{"compound": "cubic Laves phase EuPt₂", "method": "DFT-PBEsol", "resistivity at 300 K [μΩ cm]": 23.0}